Cs<sub>3</sub>YBiSb (No. 49); r²SCAN; formation energy: -0.8 eV per atom
BaPd<sub>2</sub>Ge<sub>2</sub> (No. 139); GGA-PBEsol; formation energy: -0.7 eV per atom
MgZnO<sub>2</sub> (No. 26); HSE; formation energy: -2.1 eV per atom
Cs2ZnPb (P42/m); HSE; formation energy: -0.1 eV per atom
BeAsP (No. 33); HSE; formation energy: -0.3 eV per atom
CsCdSb (P4/nmm); r2SCAN+rVV10; formation energy: -0.5 eV per atom
Hg<sub>3</sub>V<sub>2</sub>O<sub>6</sub> (No. 14); r²SCAN; formation energy: -1.7 eV per atom
Mg<sub>2</sub>NiZn (No. 225); r²SCAN; formation energy: -0.1 eV per atom
YHfZr<sub>4</sub>GeNbO<sub>16</sub> (No. 111); r²SCAN; formation energy: -3.4 eV per atom
Ca<sub>2</sub>Hf<sub>5</sub>O<sub>12</sub> (No. 1), ISPIN = 1; HSE; formation energy: -3.5 eV per atom
Cu<sub>2</sub>BeSnSe<sub>4</sub> (No. 82); r²SCAN; formation energy: -0.5 eV per atom
MgAgP (No. 215); r²SCAN; formation energy: -0.3 eV per atom
Sr<sub>7</sub>LaPt<sub>2</sub> (No. 5); r²SCAN; formation energy: -0.5 eV per atom
BiOF<sub>2</sub> (No. 2); HSE06+D3; formation energy: -1.6 eV per atom
LuMgHf<sub>2</sub>N<sub>4</sub> (No. 74); GGA-PBEsol; formation energy: -1.7 eV per atom
SnNb<sub>2</sub>O<sub>6</sub> (tin niobate) (No. 60); r²SCAN; formation energy: -2.5 eV per atom
CsNiO2 (Cmce); r2SCAN+U; formation energy: -1.2 eV per atom
RePtBe4 (F-43m); r²SCAN; formation energy: -0.2 eV per atom
In<sub>6</sub>TeO<sub>12</sub> (No. 148); r²SCAN; formation energy: -1.7 eV per atom
TiSiO<sub>4</sub> (titanium orthosilicate) (No. 88); r2SCAN+U; formation energy: -3.0 eV per atom
CsLiZn<sub>2</sub>Br<sub>6</sub> (No. 1); r2SCAN+rVV10; formation energy: -1.4 eV per atom
ZnInAlO<sub>4</sub> (No. 63); r²SCAN; formation energy: -2.3 eV per atom
BaLa<sub>2</sub>ZnTe<sub>5</sub> (No. 140); r2SCANh; formation energy: -1.7 eV per atom
TiCo<sub>4</sub>BeGa<sub>2</sub> (No. 123); r²SCAN; formation energy: -0.3 eV per atom